Computed values

H at the Σ3 (111)[1-10] symmetric tilt grain boundary (coherent twin) in fcc Cu, 1.51 solute atoms per nm² by GGA-PBEsol (remark: the same calculation in r2SCAN missed its lab check; the solute's site lies off the boundary plane) => segregation energy at the most favorable segregation site, referenced to the lowest-energy bulk Cu site (negative means segregation is favorable) -0.01 eV